Computed values

## LaTi₂Ga₂ (I4/mmm, No. 139)
r2SCAN results
D_calc: 5.797 g/cm3
average nearest-neighbor distance ⟨d_NN⟩: 2.785 Å
a: 4.192 Å
lattice parameter c: 12.19 Å
average Ti-site bond length (8 nearest neighbors): 2.844 Å

## ordered In₀.₅Al₀.₅P (I4̄2d, No. 122), ε_biax = -1.5% in the (001) plane
HSE06 results
remark: without LO-TO splitting
top zone-centre optical mode: 453 cm-1

## Sr₂Cr₃As₂O₂ (I4̄m2, No. 119), 4 GPa
mBEEF results
magnetization M: 0.34 μ_B/atom

## CuAl₅ (C2/m, No. 12)
PBEsol results
average volume per atom: 15.2 Å^3/atom

## In₂B₄As₃N₃ (P3m1, No. 156)
r2SCAN+SOC results
average volume per atom: 12.5 Å^3/atom

## Y₅InN₆ (P2/m, No. 10), ε_biax = +2.4% in the (010) plane
PET-OMat-S (machine-learned potential) results
minimum optical phonon frequency ω_min at the Γ point (imaginary modes negative): 61.34 cm-1

## BaLaZr2O5 (P4/mmm)
r2SCAN+D3(BJ)-ATM results
average volume per atom: 15.3 Å^3/atom

## calcite LuBO₃
LDA results
calculated bandgap: 5.11 eV

## Mg3Y2Sc (P4/mmm)
PBEsol results
a: 3.686 Å
lattice parameter c: 11.16 Å
D_calc: 3.240 g/cm3
average nearest-neighbor distance ⟨d_NN⟩: 3.176 Å

## Sr₂Au₃Ga (Pmm2, No. 25)
PBEsol results
Debye temperature Θ_D from the average sound velocity: 166.4 K

## AuSn (P6/mmm, No. 191)
HSE03 results
remark: doubtful: it relaxed to a cell whose proportions differ from the given one's by over 8%; without LO-TO splitting
top zone-centre optical mode: 125 cm-1

## LuNi₂Si₂ (I4/mmm, No. 139), uniaxial [100] strain of +1%
r2SCAN results
density of states N(E) averaged over approximately E_F ± 0.2 eV: 0.564 states/eV per atom
E_strained − E_unstrained: 0.819 meV per atom
tension-positive uniaxial stress: 1.978 GPa